Computed values

Compound; Symmetry; Case; experiment; Theory; Remark; Result
Sc3In2Se6; -; (010) film, about 12 Å thick (on the ordered crystal's own axes), with Bi for the outermost In; -; HSE06; -; density of states within about 0.2 eV of the Fermi level 0.232 states/eV per atom
AlMoTaTi; P4mm; (110) face, 4.6 Å slab; -; r2SCAN; -; density of states within about 0.2 eV of the Fermi level 1.026 states/eV per atom
MgTaIr2; P4/mmm; -; -; r2SCAN+rVV10; -; "density of states within about 0.2 eV of the Fermi level 0.509 states/eV per atom; mean Fermi velocity 6.194 10⁵ m/s"
InAg2; Cmcm; -; -; HSE06; -; density of states within about 0.2 eV of the Fermi level 0.238 states/eV per atom
NiPt5GeSi2; Amm2; (010) face, 11.5 Å slab; -; r2SCAN+rVV10; -; density of states within about 0.2 eV of the Fermi level 0.245 states/eV per atom
Pt6Ba2GeAs; R-3m; (11-20) face, 13.4 Å slab; -; PBEsol; -; density of states within about 0.2 eV of the Fermi level 0.388 states/eV per atom
FeCo2Al3; P4/mmm; (110) surface, 8.0 Å film; -; GAM; -; "density of states within about 0.2 eV of the Fermi level 0.791 states/eV per atom; spin polarisation near the Fermi level -32.31 %; largest spin moment on one atom 2.529 μB"
NiPt2Co; I4/mmm; (100) face, 7.5 Å slab; -; r2SCAN+rVV10; -; "density of states within about 0.2 eV of the Fermi level 0.938 states/eV per atom; spin polarisation near the Fermi level -58.13 %; largest spin moment on one atom 2.300 μB"
WTa4C5; C2/m; (100) face, 4.5 Å slab; -; r2SCAN; doubtful; density of states within about 0.2 eV of the Fermi level 0.451 states/eV per atom
MgY2Ga2; P4/mbm; (100) surface, 3.7 Å film; -; PBEsol; -; density of states within about 0.2 eV of the Fermi level 1.178 states/eV per atom
PtCsF6; -; thin film exposing the (11-20) face, film thickness ~8 Å, plane indexed on the ordered lattice; -; HSE06; -; density of states within about 0.2 eV of the Fermi level 0.585 states/eV per atom
Ni3Mn; P63/mmc; -; Ni3Mn (Pm-3m): ordered moment = 3.15 μB (for Mn, atomically ordered alloy, approximate value); AM05; -; "density of states within about 0.2 eV of the Fermi level 1.437 states/eV per atom; spin polarisation near the Fermi level 4.06 %; largest spin moment on one atom 2.938 μB"
InTa4Se4S4; F-43m; (001) face, 5.2 Å slab; -; HSE06; -; density of states within about 0.2 eV of the Fermi level 0.748 states/eV per atom
ZnCoY2; P4/mmm; (110) face, 7.2 Å slab; -; BLYP; doubtful; density of states within about 0.2 eV of the Fermi level 0.963 states/eV per atom
BaMo3Te3; -; (0001) film, about 11 Å thick; -; r2SCAN; -; density of states within about 0.2 eV of the Fermi level 0.489 states/eV per atom
Ir3Nb; P63/mmc; -; -; r2SCAN+SOC; -; density of states within about 0.2 eV of the Fermi level 0.366 states/eV per atom
Ga3PdCa3Ge2; P-62m; -; -; MS-PBEl; -; density of states within about 0.2 eV of the Fermi level 0.298 states/eV per atom
Sc3O; P6322; (11-20) surface, 11.1 Å film; -; HSE12s; -; density of states within about 0.2 eV of the Fermi level 0.816 states/eV per atom
Bi3AsSe2; C2/c; (010) face, 6.9 Å slab; -; r2SCAN; doubtful; density of states within about 0.2 eV of the Fermi level 0.377 states/eV per atom
Zr2O; P-3m1; (11-20) face, 8.2 Å slab; -; PBEsol; -; density of states within about 0.2 eV of the Fermi level 0.698 states/eV per atom
CrCo; Pmma; -; -; r2SCAN; -; "density of states within about 0.2 eV of the Fermi level 1.039 states/eV per atom; mean Fermi velocity 3.143 10⁵ m/s"
NiAs-type NbS; -; (10-10) face, 14.1 Å slab; -; r2SCAN+D3(BJ)-ATM; -; density of states within about 0.2 eV of the Fermi level 0.609 states/eV per atom
AlLa6Sb2; -; thin film exposing the (10-10) face, film thickness ~7 Å, plane indexed on the ordered lattice; -; PBEsol; -; density of states within about 0.2 eV of the Fermi level 1.623 states/eV per atom
Cu4Ag2Pt; R3m; (11-20) face, 5.4 Å slab; -; PBEsol; -; density of states within about 0.2 eV of the Fermi level 0.390 states/eV per atom